{"compound": "orthorhombic SrWO₄", "space_group": "Cmc2₁", "method": "rev-vdW-DF2", "remark": "doubtful: it includes the strain energy of another functional's geometry", "energy relative to the I41/a structure [meV/atom]": 72.52}